Simulation summary

Crystal & Symmetry & System & Theory & Cohesive energy (E$_{coh}$) [eV per atom] & measured \\
\hline
alpha-silver gallium oxide & R$\bar{3}$m & - & AFQMC & 4.247 & - \\
MgCdTe$_2$ & P$\bar{3}$m1 & (1,1) superlattice & AFQMC & 2.558 & - \\
SrO & P63/mmc & - & AFQMC & 5.115 & SrO (Fm-3m): cohesive energy = 5.19 eV per atom \\
1T-GeS2 & P-3m1 & - & AFQMC & 3.618 & GeS2 (phase not stated): cohesive energy = 3.63 eV per atom (heats of formation) \\
ZnCN2 & R-3m & - & AFQMC & 4.700 & - \\
CdI2-type silicon disulfide & - & - & AFQMC & 4.269 & SiS2 (Ibam): cohesive energy = 4.21 eV per atom (heats of formation) \\
InCl & Fm-3m & - & AFQMC & 2.939 & InCl (P213): cohesive energy = 2.95 eV per atom \\
cubic calcium metasilicate perovskite & Pm$\bar{3}$m & - & AFQMC & 6.089 & - \\